Calculated properties

* AuMnSc<sub>2</sub>C (#123): HSE06 (remark: not the ground state) calculated band gap 0.00 eV
* t-HfO<sub>2</sub>, +2.4% biaxial strain in the (100) plane: HSE06 calculated band gap 6.28 eV [expt.: unstrained HfO2 (monoclinic, P21/c): band gap 5.7 eV]